Computed values

| Formula | System | Functional | Average Li–O bond length over 2 bonds to the defect Li [Å] |
|---|---|---|---|
| ZnO (zinc monoxide) | Cu_Zn-Liᵢ pair, charge state 0, Cs symmetry | PBEsol at r²SCAN's lattice | 1.855 |